First-principles data

- O7V3 [I4/mmm]: r2SCAN, from the optical spectrum free-carrier plasma energy 1.72 eV
- LiNdO6Ti2 [Pmc2_1]: r2SCAN (remark: 4f moments left out) net magnetic moment μ 0.00 μ_B/atom